Simulation summary

Bi₄Br₆Ca₁₂I₃K₃Se₃ (#223), (100) surface plane by r2SCAN -> surface energy γ 0.3 J/m2
Nb₄S₄Ta (#160), (011̄5) surface plane by r2SCAN -> surface energy γ 1.2 J/m2
Mg5PtV12O36 (C2/m), (100) surface by r2SCAN -> surface energy γ 0.6 J/m2
In₄Mg₄Ni₄Rh₃Ru (#215), (111) surface plane, spin-unpolarized by r2SCAN -> surface energy γ 1.7 J/m2
As₂BaTh (#166), (101̄7) surface plane by r2SCAN -> surface energy γ 0.7 J/m2
NdPtSb (#216), (310) surface plane by r2SCAN -> surface energy γ 1.2 J/m2
BCuIr₂ (#194), (0001) surface plane by r2SCAN -> surface energy γ 1.9 J/m2
Na₂S·5H₂O (#63), (112) surface plane by r²SCAN+rVV10 -> surface energy γ 0.4 J/m2
Mo₃TcV₄ (#166), (112̄0) surface plane by r2SCAN -> surface energy γ 3.0 J/m2
Cs₄O₅Te (#79), (101) surface plane by r2SCAN -> surface energy γ 0.2 J/m2
Sn₂Ta (#70), (001) surface plane by r2SCAN -> surface energy γ 1.1 J/m2
Ga₈Pt₃Tm₃ (#71), (001) surface plane by r2SCAN -> surface energy γ 1.3 J/m2
Co₃NbSi₃Ta₂ (#62), (101) surface plane, spin-unpolarized by r2SCAN -> surface energy γ 3.0 J/m2
O₆SbWY (#13), (112̄) surface plane by r2SCAN -> surface energy γ 0.7 J/m2
Ga₇Ir₈Mg (#221), (211) surface plane by r2SCAN -> surface energy γ 1.8 J/m2
MgO₈V₄ (#44), (110) surface plane by r2SCAN -> surface energy γ 0.8 J/m2
aluminum titanate (#15), (314̄) surface plane by r2SCAN -> surface energy γ 1.3 J/m2
AcClS (#216), (211) surface plane by r²SCAN+rVV10 -> surface energy γ 0.7 J/m2
Y3SiN4H (I4/mcm), (111) surface by r2SCAN -> surface energy γ 1.6 J/m2
Al₆CaLa₃O₁₈Th₂ (#150), (011̄3) surface plane by r²SCAN+U -> surface energy γ 1.3 J/m2
1T-molybdenum disulfide (#164), (101̄0) surface plane by r²SCAN+rVV10 (remark: perhaps lowered by a distortion) -> surface energy γ 0.3 J/m2
IrPS (#198), (201) surface plane by r²SCAN+rVV10 -> surface energy γ 2.3 J/m2
Ge₃Ni₂Zn (#224), (211) surface plane, spin-unpolarized by r2SCAN -> surface energy γ 1.2 J/m2
V₂W (#164), (213̄0) surface plane by r2SCAN -> surface energy γ 3.0 J/m2